First-principles data

We ran r2SCAN meta-GGA on BaCaRu2O6 [Pmn21] (remark: doubtful: it includes the strain energy of another functional's geometry) and found that its E_mix (ref. CaRuO₃ and BaRuO₃, both Pnma) is 77.18 meV atom⁻¹.